DFT results

crystal  space group  system  functional  result
calcium lanthanum selenide (Ca4LaSe5)  -  slab cut parallel to the (001) plane, t_film ≈ 15 Å, surface ∥ parent {100}_cubic  PBEsol+D3(BJ)  density of states within about 0.2 eV of the Fermi level 0.161 states/eV per atom
VPt7 intermetallic  I4/mmm, tetragonal  (100) surface, thickness t = 9.7 Å  HSE06 hybrid DFT  density of states within about 0.2 eV of the Fermi level 0.519 states/eV per atom; spin polarisation near the Fermi level 12.18 %; largest spin moment on one atom 2.035 μB
Cu2SnTe3  Imm2  (100) surface, 8.6 Å film  r2SCAN meta-GGA  density of states within about 0.2 eV of the Fermi level 0.553 states/eV per atom
Ir3Co intermetallic  Imm2, orthorhombic  (100) surface, thickness t = 8.1 Å  DFT (PBEsol)  density of states within about 0.2 eV of the Fermi level 1.568 states/eV per atom; spin polarisation near the Fermi level -13.10 %; largest spin moment on one atom 1.651 μB